Computed values

SnBi2S2Te2 in I-4m2, #119 / PET-MAD-S 1.6 (machine-learned potential) / frequency of the lowest Γ-point optical mode (negative values denote imaginary frequencies) -175.3 cm-1
K2SbNbO6 in Pm, #6 / PBEsol (remark: doubtful: it relaxed to a cell whose proportions differ from the given one's by over 8%) / frequency of the lowest Γ-point optical mode (negative values denote imaginary frequencies) 111.9 cm-1 / mean high-frequency relative permittivity 5.144 / directionally averaged long-wavelength refractive index 2.268
WZrN2 in Pmma, #51 / PET-OMat-S (machine-learned potential) / frequency of the lowest Γ-point optical mode (negative values denote imaginary frequencies) 88.08 cm-1
PdSeS in P2_1/c, #14, +1% axial strain in the [001] direction / rVV10 / frequency of the lowest Γ-point optical mode (negative values denote imaginary frequencies) 27.97 cm-1
Al5P2As3 in Cm / GFN1-xTB (tight binding) / frequency of the lowest Γ-point optical mode (negative values denote imaginary frequencies) 62.32 cm-1
Ir2Pd in I4/mmm, #139, (001) in-plane biaxial strain of +0.8% / PET-OMat-S (machine-learned potential) / frequency of the lowest Γ-point optical mode (negative values denote imaginary frequencies) 119.9 cm-1
Ba4P2FCl in C2/m, #12 / PET-MAD-S 1.6 (machine-learned potential) / frequency of the lowest Γ-point optical mode (negative values denote imaginary frequencies) -64.14 cm-1
Sc3GaAlN5 in I4mm, #107 / PBEsol / frequency of the lowest Γ-point optical mode (negative values denote imaginary frequencies) 89.43 cm-1
Sr2ZnWO6 in Fm-3m, #225, at 2 gigapascals / PBE / frequency of the lowest Γ-point optical mode (negative values denote imaginary frequencies) -143.2 cm-1
Ba2CrNiO6 in P4/mmm / PET-OMat-S (machine-learned potential) (remark: doubtful: it relaxed to a cell whose proportions differ from the given one's by over 8%) / frequency of the lowest Γ-point optical mode (negative values denote imaginary frequencies) -385.5 cm-1
Mg2HgS2Se in P3m1, #156 / MACE-MPA-0 (machine-learned potential) / frequency of the lowest Γ-point optical mode (negative values denote imaginary frequencies) 31.05 cm-1
BeZnS2 in R3m, #160, (0001) in-plane biaxial strain of +1% / PBEsol / frequency of the lowest Γ-point optical mode (negative values denote imaginary frequencies) 110.4 cm-1 / mean high-frequency relative permittivity 5.709 / directionally averaged long-wavelength refractive index 2.389 / birefringence (ne − no) 0.019